Simulation summary

InScN2 (Pmc21) by PET-OMAD-S (machine-learned potential) -> bulk modulus 136 GPa
ZnPb₄S₄Se (P1) by PET-OMat-S (machine-learned potential) -> bulk modulus 31 GPa
Sr₂SeI₂ (R3̄m) by BEEF-vdW -> bulk modulus 14 GPa
D022 vanadium trialuminide by r2SCAN meta-GGA -> bulk modulus 133 GPa
Y-Pd-Mn-Ga compound Y₂PdMn₃Ga₄ (P4̄m2) by r2SCAN meta-GGA -> bulk modulus 87 GPa
La-Rh-Li compound La₄RhLi₃ (Pmm2) by DFT (PBEsol) -> bulk modulus 24 GPa
silver zinc aluminum selenide AgZn₂AlSe₄ (Pm) by PET-OMat-S (machine-learned potential) -> bulk modulus 51 GPa
Be2PN3 (Cmc21) by PET-OMat-S (machine-learned potential) -> bulk modulus 216 GPa
LaZn₂GeP (Cmcm) by MACE-MPA-0 (machine-learned potential) -> bulk modulus 66 GPa
palladium indium tin antimonide Pd₄InSn₂Sb (Pmm2) by r2SCAN meta-GGA -> bulk modulus 112 GPa
Mg-Pt-Ga compound MgPtGa (I4mm) by PET-OMat-S (machine-learned potential) -> bulk modulus 100 GPa
Sc₂S₂Se (R3̄m) by PET-OMat-S+D3(BJ) (machine-learned potential) -> bulk modulus 42 GPa
Ga3Al2N4As (Cm) by SevenNet-0 (machine-learned potential) -> bulk modulus 121 GPa
TiC (P-6m2), on the lattice of WC by MACE-MPA-0 (machine-learned potential) -> bulk modulus 281 GPa; vs observed: unstrained TiC (cubic, Fm-3m): bulk modulus = 242 GPa (polycrystal, 293 K)
titanium ruthenium nickel phosphide Ti₂RuNiP₂ (I4̄2d) by MACE-MPA-0 (machine-learned potential) -> bulk modulus 176 GPa
Nb2WAl (P4/mmm) by r2SCAN meta-GGA -> bulk modulus 191 GPa